Relaxed structures from a DFT study of these cases:
- solid Zr(C15H27N2)(C7H7) (C15H27N2 has SMILES CC(C)(C)c1nc(C(C)(C)C)c(C(C)(C)C)[n-]1, C7H7 has SMILES C1=CC=C[CH-]C=C1); molecular crystal
- gaseous Zr(C15H27N2)(C7H7) (C15H27N2 has SMILES CC(C)(C)c1nc(C(C)(C)C)c(C(C)(C)C)[n-]1, C7H7 has SMILES C1=CC=C[CH-]C=C1)

They can include metastable forms, forms that only their symmetry keeps from distorting, and reference structures, such as a clean host or a free molecule. Many lattices were held, and may come from another functional.

The crystal (Zr(C15H27N2)(C7H7)), relaxed in rev-vdW-DF2 with the lattice free:
{"group": "P2_1/c", "cell": {"a": 9.337, "b": 25.258, "c": 9.932, "beta": 117.08}, "sites": [["C", "4e", 0.0228, 0.6998, 0.8575], ["C", "4e", 0.0438, 0.5639, 0.7544], ["C", "4e", 0.0505, 0.5818, 0.6091], ["C", "4e", 0.0543, 0.201, 0.8153], ["C", "4e", 0.1098, 0.507, 0.7861], ["C", "4e", 0.1108, 0.197, 0.592], ["C", "4e", 0.1173, 0.7481, 0.4152], ["C", "4e", 0.1315, 0.0619, 0.7698], ["C", "4e", 0.1329, 0.6526, 0.9324], ["C", "4e", 0.1407, 0.5984, 0.8931], ["C", "4e", 0.2651, 0.5867, 0.3541], ["C", "4e", 0.3038, 0.6097, 0.1354], ["C", "4e", 0.3072, 0.1209, 0.4097], ["C", "4e", 0.331, 0.1757, 0.3891], ["C", "4e", 0.3761, 0.0906, 0.5464], ["C", "4e", 0.3955, 0.5954, 0.3011], ["C", "4e", 0.428, 0.2138, 0.5], ["C", "4e", 0.4487, 0.6592, 0.7538], ["C", "4e", 0.4744, 0.7066, 0.8411], ["C", "4e", 0.4841, 0.1077, 0.6961], ["C", "4e", 0.4905, 0.5439, 0.3211], ["C", "4e", 0.4929, 0.1403, 0.1061], ["H", "4e", 0.0114, 0.6227, 0.5766], ["H", "4e", 0.0283, 0.0559, 0.9849], ["H", "4e", 0.034, 0.7143, 0.3688], ["H", "4e", 0.0374, 0.7021, 0.6439], ["H", "4e", 0.0392, 0.0175, 0.1855], ["H", "4e", 0.0584, 0.1962, 0.4679], ["H", "4e", 0.1007, 0.0105, 0.3834], ["H", "4e", 0.1272, 0.2372, 0.8555], ["H", "4e", 0.1354, 0.1674, 0.8678], ["H", "4e", 0.1362, 0.047, 0.6674], ["H", "4e", 0.1739, 0.5779, 0.6228], ["H", "4e", 0.1754, 0.746, 0.5393], ["H", "4e", 0.1774, 0.5568, 0.2834], ["H", "4e", 0.1854, 0.1613, 0.6358], ["H", "4e", 0.1903, 0.1008, 0.7966], ["H", "4e", 0.1907, 0.2318, 0.6338], ["H", "4e", 0.1997, 0.6238, 0.3466], ["H", "4e", 0.2021, 0.0349, 0.8642], ["H", "4e", 0.2111, 0.7442, 0.3773], ["H", "4e", 0.2359, 0.0985, 0.3062], ["H", "4e", 0.2371, 0.5057, 0.8098], ["H", "4e", 0.2773, 0.1895, 0.272], ["H", "4e", 0.3209, 0.5728, 0.4723], ["H", "4e", 0.3532, 0.048, 0.5334], ["H", "4e", 0.3586, 0.6621, 0.6354], ["H", "4e", 0.3939, 0.1464, 0.1361], ["H", "4e", 0.4024, 0.7407, 0.7793], ["H", "4e", 0.4105, 0.5115, 0.2558], ["H", "4e", 0.4164, 0.0488, 0.2173], ["H", "4e", 0.4386, 0.2477, 0.9548], ["H", "4e", 0.4398, 0.6777, 0.3737], ["H", "4e", 0.4406, 0.131, 0.9846], ["H", "4e", 0.4497, 0.0328, 0.0585], ["H", "4e", 0.4699, 0.5762, 0.7192], ["N", "4e", 0.24, 0.6587, 0.0852], ["N", "4e", 0.2525, 0.5728, 0.0226], ["Zr", "4e", 0.4149, 0.6379, 0.9682]]}

A free molecule (22 C, 34 H, 2 N and 1 Zr atoms), relaxed in rev-vdW-DF2:
59
pbc="F F F"
H -2.594 -0.527 -2.721
H -2.285 -1.803 -3.93
H -1.118 -0.465 -3.714
H -2.848 -2.334 -0.921
H -1.532 -3.5 -0.638
H -2.513 -3.604 -2.13
H -0.448 -3.507 -3.579
H 0.565 -3.444 -2.108
H 0.737 -2.188 -3.367
H 1.816 1.6 -2.852
H 2.258 3.207 -2.2
H 0.563 2.64 -2.149
H 1.788 2.532 1.402
H 0.655 3.274 0.251
H 2.39 3.672 0.177
H 3.545 0.477 -1.367
H 3.695 0.932 0.348
H 4.019 2.136 -0.917
H 0.35 -2.599 2.274
H -0.186 -1.103 3.075
H 1.244 -1.974 3.694
H 2.546 -0.001 3.628
H 2.869 0.94 2.164
H 1.258 1.013 2.933
H 3.374 -2.059 2.414
H 3.556 -1.21 0.855
H 2.507 -2.648 0.967
H -1.782 3.565 -0.082
H -0.961 3.063 2.091
H -3.222 2.275 -1.45
H -1.415 1.165 3.443
H -4.261 0.194 -0.965
H -2.786 -0.709 2.943
H -4.048 -1.138 0.989
N 0.181 0.124 -1.496
N 0.035 -1.496 0.09
C -1.809 -1.141 -3.191
C -2.048 -2.912 -1.41
C 0.016 -2.833 -2.842
C 1.612 2.326 -2.052
C 1.668 2.86 0.364
C 3.375 1.287 -0.641
C 0.699 -1.69 2.78
C 2.102 0.351 2.683
C 2.843 -1.746 1.5
C -1.069 -1.983 -2.142
C 1.897 1.732 -0.659
C 1.63 -0.862 1.872
C -0.337 -1.092 -1.161
C -2.204 2.675 0.389
C -1.705 2.37 1.694
C -3.08 1.901 -0.434
C -1.977 1.224 2.51
C -3.694 0.642 -0.147
C -2.814 0.105 2.216
C -3.573 -0.157 1.033
C 1.008 0.499 -0.443
C 0.909 -0.521 0.566
Zr -1.402 0.464 0.363
